formula; symmetry; experiment; functional; formation energy [eV/atom]
olivine-type Ca2SiSe4; -; -; r²SCAN; -1.55
NdBi3S6; P21/m; -; r2SCAN+rVV10; -0.94
Sc8As4S3; C2/m; -; r²SCAN; -1.69
rock-salt ScN; Fm-3m; formation enthalpy -284.5 kJ/mol (single crystal, 298 K); HSE06; -2.07